With one-shot HSE06 on r2SCAN+rVV10 orbitals and geometries, we obtain for a substrate-free ZrO₂ film 8 cation layers thick, cut parallel to the (101) plane of the tetragonal P42/nmc crystal (planes indexed using lattice constants 3.6, 3.6, 5.2 Å, after adsorption of 4 H₂O on each face of the 45 Å² cell) (remark: not checked against measurements; sensitive to the arrangement of H; the k-mesh can miss a band edge) a χ (bulk CBM, two-surface average) of 0.81 eV.

Calculations on a free-standing (001) slab of antipolar orthorhombic (Pbca) Hf₀.₅Zr₀.₅O₂ with 6 cation layers (indices based on a 10.0 × 5.2 × 5.1 Å unit cell, layered Hf/Zr ordering, 5 adsorbed H₂O per face, 53 Å² surface cell) with r2SCAN+rVV10 (remark: not checked against measurements; some molecules are loosely bound and turn easily; sensitive to the arrangement of H; the k-mesh can miss a band edge) yield a χ (bulk CBM, two-surface average) of 2.00 eV.

Calculations on a freestanding HfO₂ membrane with (100) faces and 3 cation layers, derived from the monoclinic P21/c polymorph (unpassivated) with HSE06 on r2SCAN+rVV10 geometries (remark: not checked against measurements; it may have no barrier to the lower form; only metastable; the k-mesh can miss a band edge) yield a χ (from bulk CBM, face with higher E_vac) of 3.18 eV and an electron affinity E_vac − EC (bulk EC, lower of the two faces' vacuum levels) of 1.98 eV.

With HSE06 on r2SCAN+rVV10 geometries, we obtain for a freestanding (110)-oriented rutile TiO₂ (P42/mnm) film 3 cation layers thick (unpassivated) (remark: not checked against measurements; the k-mesh can miss a band edge) a χ (bulk CBM, two-surface average) of 5.04 eV.

Calculations on a free-standing (100) film of 6 cation layers cut from θ (C2/m) Al2O3 (indexed on a 11.8 × 2.9 × 5.6 Å cell, 2×1 cell, with 1 × (O added as a peroxide) on each face per 33 Å² cell) with r2SCAN+rVV10 (remark: not checked against measurements; the k-mesh can miss a band edge) yield a χ (bulk CBM, two-surface average) of 1.81 eV.